1. (210)-oriented Mo₃Al₂C surface in No. 213: r²SCAN vacuum work function 4.34 eV
2. (102)-oriented Co₂ZnSi surface in No. 123, non-spin-polarized: GGA-PBEsol vacuum work function 5.08 eV
3. (010)-oriented Sc₅SiSe₅ surface in No. 12: r²SCAN vacuum work function 3.88 eV
4. (031)-oriented ScReAl surface in No. 74: r²SCAN vacuum work function 3.85 eV
5. (110)-oriented B20 rhodium silicide surface in No. 198: r²SCAN vacuum work function 5.07 eV
6. La12Ni6Zn in Im-3, (111) surface, no spin: r²SCAN vacuum work function 2.88 eV
7. ScMo2O6 in P42/mnm, (110) surface: r²SCAN vacuum work function 4.62 eV
8. Mo4N3 in Imm2, (110) surface: r²SCAN vacuum work function 4.55 eV